At the HSE06 on r2SCAN geometries level, a Zn atom (bonded to 5 O; 3.29 Å from the defect) at an O vacancy holding one H (charge +1; as H on metal; the missing O was bonded to 2 In and 2 Zn; nearest metals Zn at 1.9 Å, Zn at 2.0 Å, In at 2.2 Å, In at 2.4 Å and Ga at 3.3 Å) in a-InGaZnO (In:Ga:Zn = 5:1:3) (remark: such values missed their lab check; a learned potential made the glass) shows a quadrupole coupling C_Q of ⁶⁷Zn of -18.0 MHz.
According to LAK on r2SCAN geometries, a Zn atom (bonded to 5 O; 3.85 Å from the defect) at an O vacancy with one H 2.6 Å away (charge -1; as H on metal; the missing O was bonded to 1 Ga and 2 Zn; the metals nearest to the vacant site are Zn at 1.4 Å, Zn at 1.5 Å, Zn at 1.8 Å, Ga at 2.5 Å and Zn at 2.9 Å) in amorphous gallium-zinc oxide (1:5 Ga:Zn) (remark: such values missed their lab check; a learned potential made the glass; it may ionize in a larger cell; metals trap two of the electrons, and in HSE06 such forms are almost never as stable as charge +1; the sign means little, as η is near 1) has a quadrupole coupling C_Q of ⁶⁷Zn of 12.6 MHz.
According to LAK on r2SCAN geometries, a Zn atom (bonded to 4 O; 3.85 Å from the defect) at an O vacancy holding two H (charge +2; as one H on metal and a hydroxyl; the missing O was bonded to 2 Ga and 1 Zn; nearest metals Ga at 1.9 Å, Ga at 1.9 Å, Ga at 3.5 Å, Zn at 3.8 Å and Ga at 3.8 Å) in amorphous gallium-zinc oxide (1:1 Ga:Zn) (remark: such values missed their lab check; a learned potential made the glass; includes a lasting rearrangement of the glass) has a quadrupole coupling C_Q of ⁶⁷Zn of 25.8 MHz.
According to HSE06 on r2SCAN geometries, a Zn atom (bonded to 4 O at 1.90 to 2.07 Å) in amorphous gallium-zinc oxide (1:2 Ga:Zn) (no defects, quench #5) (remark: such values missed their lab check; a learned potential made the glass) has a quadrupole coupling C_Q of ⁶⁷Zn of 24.8 MHz.
According to r²SCAN, a Zn atom (with a share of the trapped electrons; neighbours O at 1.95, 2.15 and 2.17 Å; nearest metal Zn at 2.40 Å; 1.77 Å from the defect) at an O vacancy holding one H (charge -1; as H on metal; the missing O was bonded to 4 Zn; nearest metals Zn at 1.6 Å, Zn at 1.8 Å, Zn at 1.8 Å, Zn at 2.3 Å and Zn at 3.1 Å) in amorphous In-Ga-Zn oxide (In:Ga:Zn = 1:3:6) (remark: such values missed their lab check; a learned potential made the glass; metals trap two of the electrons, and in HSE06 such forms are almost never as stable as charge +1) has a quadrupole coupling C_Q of ⁶⁷Zn of -21.3 MHz and a field-gradient asymmetry η of 0.72.
At the LAK on r2SCAN geometries level, a Zn atom (bonded to 5 O; 2.81 Å from the defect) at interstitial H (charge -1; as H on metal; nearest metals In at 1.9 Å, In at 2.0 Å, Zn at 2.8 Å, In at 2.9 Å and Zn at 3.1 Å) in amorphous In-Zn oxide (In:Zn = 1:2) (remark: such values missed their lab check; a learned potential made the glass; usually not the lowest form at this charge) shows a quadrupole coupling C_Q of ⁶⁷Zn of 16.2 MHz.
At the HSE06 on r2SCAN geometries level, a Zn atom (bonded to 4 O; 3.96 Å from the defect) at an O vacancy (charge 0; the missing O was bonded to 2 In, 1 Ga and 1 Zn; nearest metals In at 1.7 Å, Zn at 1.9 Å, Ga at 2.1 Å, In at 2.7 Å and Zn at 3.7 Å) in a-InGaZnO (In:Ga:Zn = 2:1:3) (remark: such values missed their lab check; a learned potential made the glass) shows a quadrupole coupling C_Q of ⁶⁷Zn of 25.1 MHz.
At the HSE06 on r2SCAN geometries level, a Zn atom (bonded to 4 O; 3.55 Å from the defect) at an O vacancy with one H 3.6 Å away (charge -1; as H on metal; the missing O was bonded to 2 In and 2 Zn; the metals nearest to the vacant site are In at 1.8 Å, In at 2.1 Å, Zn at 2.3 Å, Zn at 2.4 Å and In at 3.5 Å) in a-InGaZnO (In:Ga:Zn = 1:1:4) (remark: such values missed their lab check; a learned potential made the glass; it may ionize in a larger cell; metals trap two of the electrons, and in HSE06 such forms are almost never as stable as charge +1) shows a quadrupole coupling C_Q of ⁶⁷Zn of 12.6 MHz.
At the r²SCAN level, a Zn atom (bonded to 4 O; 3.53 Å from the defect) at an O vacancy (charge 0; the missing O was bonded to 2 In and 1 Ga; nearest metals Ga at 1.5 Å, In at 1.7 Å, In at 2.5 Å, Ga at 2.8 Å and Zn at 3.1 Å) in amorphous In-Ga-Zn oxide (In:Ga:Zn = 2:3:1) (remark: such values missed their lab check; a learned potential made the glass) shows a quadrupole coupling C_Q of ⁶⁷Zn of 6.9 MHz and a field-gradient asymmetry η of 0.72.
At the LAK on r2SCAN geometries level, a Zn atom (bonded to 3 O; to 4 O without the defect; 3.49 Å from the defect) at interstitial H (charge -1; as a hydroxyl; nearest metals Zn at 2.2 Å, Zn at 2.3 Å, Zn at 2.4 Å, Zn at 2.4 Å and Zn at 2.5 Å) in amorphous indium-zinc oxide (1:5 In:Zn) (remark: such values missed their lab check; a learned potential made the glass; metals trap two of the electrons, and in HSE06 such forms are almost never as stable as charge +1; includes a lasting rearrangement of the glass) shows a quadrupole coupling C_Q of ⁶⁷Zn of 48.9 MHz.
According to LAK on r2SCAN geometries, a Zn atom (bonded to 5 O; 3.98 Å from the defect) at an O vacancy (charge +2; the missing O was bonded to 4 In; nearest metals In at 2.3 Å, In at 2.4 Å, In at 2.5 Å, In at 2.8 Å and Zn at 3.4 Å) in amorphous indium-zinc oxide (2:1 In:Zn) (remark: such values missed their lab check; a learned potential made the glass) has a quadrupole coupling C_Q of ⁶⁷Zn of 19.2 MHz.
According to r²SCAN, a Zn atom (with a share of the trapped electrons; neighbours O at 2.00, 2.09 and 2.14 Å; nearest metal Zn at 2.47 Å; 1.85 Å from the defect) at an O vacancy holding one H (charge -1; as H on metal; the missing O was bonded to 1 In and 3 Zn; nearest metals Zn at 1.5 Å, Zn at 1.9 Å, In at 2.2 Å, Zn at 2.7 Å and Zn at 2.9 Å) in amorphous In-Zn oxide (In:Zn = 1:3) (remark: such values missed their lab check; a learned potential made the glass; it may ionize in a larger cell; metals trap two of the electrons, and in HSE06 such forms are almost never as stable as charge +1) has a quadrupole coupling C_Q of ⁶⁷Zn of 42.0 MHz and a field-gradient asymmetry η of 0.20.